DFT results

With r²SCAN, we obtain for the (010) face of SrAuSbSe$_3$ (#11) (8.0 Å film) an electron affinity of 4.0 eV. With MS-PBEl, we obtain for the (100) face of CaAg$_2$SiSe$_4$ (#23) (14.1 Å film) an electron affinity of 4.4 eV. With HSEsol, we obtain for the (11$\bar{2}$0) face of K$_2$CuIrH$_6$ (#164) (11.3 Å film) an electron affinity of 1.6 eV. With WC, we obtain for the (001) face of tetragonal sodium tetrahydridoborate (#137) (11.6 Å film) an electron affinity of 0.9 eV.